Calculated properties

amorphous InGaZnO4, In atom (bonded to 6 O; 3.10 Å from the defect) at interstitial H (charge +1; as a hydroxyl; nearest metals Zn at 2.5 Å, Zn at 2.5 Å, In at 2.6 Å, In at 2.8 Å and In at 3.1 Å)
functional: r2SCAN meta-GGA
remark: not checked against measurements; a learned potential made the glass; includes a lasting rearrangement of the glass; without the cell's charged background, about 0.2 eV higher per unit of positive charge; with the core hole its sign may differ
initial-state indium 1s core-electron binding energy minus its mean value in the film without defects: -0.18 eV
initial-state In 1s core-level binding energy shift relative to the same atom in the defect-free structure: 0.07 eV